Computed values

compound & symmetry & system & functional & θD from the mean sound velocity [K] \\
\hline
Fe2CoNi2Ir7 & No. 65 & (1+1) SL & MACE-MPA-0 (machine-learned potential) & 411.5 \\
CoInSn & No. 127 & (1+1) SL & PBEsol & 304.8 \\
NbAgIrCu & Pmmm & - & PET-MAD-S 1.6 (machine-learned potential) & 220.6 \\
Ca2Cu2BiSb & P-4m2 & 1 + 1 superlattice & PBEsol & 276.0 \\
CaAu2Sn2 & No. 12 & - & PET-MAD-S 1.6 (machine-learned potential) & 156.1 \\
Fe2CoAl2Ga2 & No. 69 & (1+1) SL & PET-OMat-S (machine-learned potential) & 529.1 \\
ordered Hf0.5Ti0.5Nb2 & No. 38 & (1+1) SL & PET-OMat-S (machine-learned potential) & 189.6 \\
NaPoSeS & I-4m2 & 1 + 1 superlattice & PET-MAD-S 1.6 (machine-learned potential) & 224.8 \\